Simulation summary

[CCSD(T)//ωB97X-D3(BJ)] vapor-phase ligand metathesis of Ti(CH₃)Cl₃ with Al(C₂H₅)₃ giving Ti(C₂H₅)Cl₃ and Al(C₂H₅)₂(CH₃) (remark: not checked against measurements): enthalpy of reaction at 298 K = -16.4 kJ mol⁻¹
[HSE06 on r2SCAN geometries] a-InGaZnO (In:Ga:Zn = 10:1:1), O atom (bonded to 3 In; 3.02 Å from the defect) at an O vacancy holding one H (charge -1; as H on metal; the missing O was bonded to 3 In and 1 Ga; nearest metals In at 1.8 Å, Ga at 1.9 Å, In at 2.4 Å, In at 2.8 Å and In at 3.4 Å) (remark: such values missed their lab check; a learned potential made the glass; it may ionize in a larger cell; metals trap two of the electrons, and in HSE06 such forms are almost never as stable as charge +1): ¹⁷O quadrupolar coupling constant C_Q = 6.14 MHz
[r²SCAN] SiC in F4̄3m, under uniaxial compression along [111], all other stress components relaxed (remark: not checked against measurements): ideal strength in compression (first peak of true stress vs. strain) = 136.7 GPa, compressive engineering strain at peak stress = 24 %, ideal strength to Young's modulus ratio = 0.240
[r²SCAN] TiN in Fm3̄m, In diffusion via vacancies, substitutional on the N site, paired with a N vacancy, chemical potentials limited by the elemental phases or spontaneous vacancy formation, competing compounds neglected (remark: this method missed its lab check; an upper bound; diffusion in real samples may be far faster): activation energy of diffusion with equilibrium vacancies, Ti-rich = 3.01 eV, activation energy of diffusion with equilibrium vacancies, N-rich = 5.22 eV
[harmonic transition-state theory on optB88-vdW//rev-vdW-DF2] surface reaction CH₃CH_ads → CH₂CH_ads + H_ads on single-crystal Ir(100) (remark: the same calculation in rev-vdW-DF2 missed its lab check on barriers): log10 of the forward rate constant in s⁻¹ at 200 °C = 6.9, log10 of the forward rate constant in s⁻¹ at 300 °C = 7.9, log10 of the forward rate constant in s⁻¹ at 400 °C = 8.6, lg(k_rev/s⁻¹) at 300 °C, site-normalised, unit coverages = 3.8
[r2SCAN+rVV10] amorphous SiO₂ slab carrying 4.1 F atoms per nm² of surface, etch step (*O)3SiF + HF(g) → (*O)2SiF2 + *OH (HF breaking the Si-O back bond), at the silicon atom that originally has one 1.56 Å Si-F bond and 1.61, 1.62 and 1.64 Å Si-O bonds, losing the 1.64 Å bond, 1.45 nm² per cell (remark: one patch of a glass that a learned potential made; one site of one small amorphous model; the surface is metastable, as it has a lower form): change in outward dipole moment per cell from the initial surface to the transition state = -0.21 e Å, change in the slab's outward dipole per simulation cell from the unreacted surface to the products before desorption = 0.01 e Å
[r2SCAN ΔSCF on r2SCAN+rVV10 geometries] clean (001) face of TiSi₂ in the C54 structure, surface Ti atom (bonded to 8 Si, and to Cl of the adsorbate; 0.1 Å above the adsorbate-free surface's top heavy atom; one of 2 alike) beside intact adsorbed MoOCl4, areal coverage of 0.64 per square nanometer (remark: its lab check passed, but had no case like this; the thin slab distorts; the surface is metastable, as it has a lower form; partly dissociated, with a bond stretched by over 18%; at best metastable, as a reacted form is lower): Ti 2p3/2 XPS shift due to initial-state effects, measured from the substrate's own peak = 1.06 eV
[DD-RSH-CAM] stibnite Sb₂S₃, Mo on the Sb site, at the 4c position, 5 × S at ⟨d⟩ = 2.70 Å (remark: less sure for a partly filled d or f shell; a charge may not be stable): (3+/2+) CTL above the VBM = 0.29 eV, (3+/2+) CTL below the CBM = 1.53 eV, (2+/+) CTL above the VBM = 0.41 eV, (2+/+) CTL below the CBM = 1.40 eV, (+/0) CTL above the VBM = 0.53 eV, (+/0) CTL below the CBM = 1.28 eV
[optB86b-vdW on r2SCAN geometries] Ta₂AlC in P6₃/mmc, Ti on the Ta site (remark: not checked against measurements): defect formation energy of dissolved Ti, chemical potentials fixed by bulk Ti and bulk Ta = -0.70 eV
[r²SCAN] amorphous In-Ga-Zn oxide (In:Ga:Zn = 4:2:3), O atom (neighbours Ga at 1.86 Å (which has 3 O), Zn at 2.04 Å (4 O), In at 2.21 Å (5 O), In at 2.29 Å (6 O); 3.42 Å from the defect) at an O vacancy holding one H (charge 0; as H on metal; the missing O was bonded to 1 In, 1 Ga and 2 Zn; nearest metals Zn at 1.8 Å, Ga at 1.9 Å, Zn at 2.1 Å, In at 2.6 Å and Zn at 3.3 Å) (remark: not checked against measurements; a learned potential made the glass; it may ionize in a larger cell; this form is never the stable one in HSE06): contact hyperfine parameter for O-17 = -94.0 MHz, smallest-magnitude principal value of the ¹⁷O hyperfine tensor = -87.0 MHz, ¹⁷O HFC tensor principal value of intermediate magnitude = -87.0 MHz, largest-magnitude ¹⁷O A-tensor principal component = -110 MHz
[harmonic transition-state theory on r2SCAN+rVV10//rev-vdW-DF2] SiH₂Cl₂* → SiH₂Cl* + Cl* on Si-terminated Mo₃Si(110) with 8.9 Cl nm⁻² preadsorbed, slab area 1.35 × 10⁻¹⁴ cm² per cell (remark: the same calculation in rev-vdW-DF2 missed its lab check on clean surfaces' barriers; the layer rearranges into a higher form than its reference, and a lower one may exist; DFT didn't follow the whole path): lg(k_rev/s⁻¹) at 300 °C, site-normalised, unit coverages = 3.2, decadic logarithm of the reactive sticking coefficient at 300 °C in the absence of blocking by the layer = -29.7
[r²SCAN] a-InGaZnO (In:Ga:Zn = 1:4:1), O atom (bonded to 2 In, 1 Ga and 1 Zn at 1.96 to 2.17 Å), sample 4, generated by quenching, no defect introduced (remark: such values missed their lab check; a learned potential made the glass): ¹⁷O quadrupolar coupling constant C_Q = -1.29 MHz, ηQ = 0.41
[HSE06 + transition-state theory with r2SCAN prefactors] interstitial H in amorphous In-Ga oxide (In:Ga = 1:2), 180-atom sample no. 6 (remark: a learned potential made the glass; the activation energy is too high, to judge by measurements): log10 of the pre-exponential factor of the diffusion coefficient in cm²/s, q = +1, from 100 to 400 °C = -1.9
[r2SCAN ΔSCF on r2SCAN+rVV10 geometries] Si(100)-(2×1), with one OH and one H on each dimer, and every OH on the same side of the row, surface O atom (bonded to H and Si, and to Ga of the adsorbate; 0.1 Å below the adsorbate-free surface's top heavy atom) beside the adsorbed product of the step O-H* + GaMe3 → O-GaMe2* + CH4, coverage 0.85 per nm² (remark: its lab check passed, but had no case like this; the surface is metastable, as it has a lower form; the product may have lower forms): O 1s core ionization energy (relative to the vacuum level of the surface with no adsorbate, calibrated using one experimental peak) = 537.40 eV
[LAK on r2SCAN geometries] a-InGaZnO (In:Ga:Zn = 2:3:1), In atom (bonded to 6 O; 3.71 Å from the defect) at interstitial H (charge -1; as H on metal; nearest metals Ga at 1.7 Å, In at 1.9 Å, Ga at 2.8 Å, Ga at 3.0 Å and Ga at 3.0 Å) (remark: such values missed their lab check, which had only other elements; a learned potential made the glass; usually not the lowest form at this charge): QCC C_Q for In-115 = -167 MHz
[HSE06 (relaxed in HSE06)] F on O's site in amorphous Ga-Zn oxide (Ga:Zn = 5:1), at an O site originally bonded to Ga at 1.81 Å, Ga at 1.92 Å, Zn at 2.02 Å (remark: a learned potential made the glass; not checked against measurements; one site in one model): Fermi level, counted upwards from the conduction band minimum, at which the ion takes two electrons and parts into a neutral O vacancy and a distant ion (charge +1) = 0.08 eV